First-principles data

GeTiY (I4/mmm), (1 0 0) surface plane, 6.0 Å film by HSE12 (remark: doubtful: it includes the strain energy of another functional's geometry) → surface energy 1.7 J/m²